Simulation summary

rhombohedral Li7TaO6 (space group R3, #146), -1.2% biaxial strain in the (0001) plane | DFT-PBEsol (remark: without LO-TO splitting) | ω_max(Γ): 752 1/cm
ZnHgTe2 (space group P3m1), +1.5% biaxial strain in the (11-20) plane | DFT-r2SCAN (remark: without LO-TO splitting) | ω_max(Γ): 176 1/cm